Computed values

GGA-PBEsol run on MgLi2TiS4 [#121] finished: hole mass (harmonic mean over directions) = 1.548 m_e, shear modulus (Hill average) = 12.91 GPa, Young's modulus (Hill average) = 35.06 GPa, elastic constant C11 = 57.60 GPa, elastic constant C12 = 39.00 GPa